DFT results

formula; system; functional; remark; result
bare Cu(111); "H2O adsorbed on a full inhibitor layer of benzenethiol (bound by PhSH → C6H5S* + ½ H2; 5.4 per nm²), 1.48 nm² cell"; r²SCAN+rVV10; includes a rearrangement of the surface; "difference in cell dipole moment, after minus before adsorption (positive if its positive end points outward) 0.04 e Å; adsorption-induced work function change -0.06 eV; ZPVE contribution to the adsorption energy 0.10 eV; harmonic-limit adsorption entropy at 250 °C, 1 bar -150 J/(mol K)"
amorphous Al2O3 with 7.2 OH/nm²; "reaction O-H* + InCp → O-In* + CpH (InCp = (cyclopentadienyl)indium) at a full inhibitor layer of aniline (bound by aniline + OH* → C6H6N* + H2O; 4.5 per nm²), 1.11 nm² supercell, gas pressure 10 Pa"; transition-state theory on ωB97M-V//r²SCAN+rVV10; "not checked against measurements; one patch of a glass that a learned potential made; the slab has a lower form; with estimated vibrations"; "log10 of the net rate per site in s⁻¹ at 150 °C, ignoring competing reactions -17.3; log10 of the net rate per site in s⁻¹ at 250 °C, ignoring competing reactions -13.9; log10 of the net rate per site in s⁻¹ at 350 °C, ignoring competing reactions -11.6"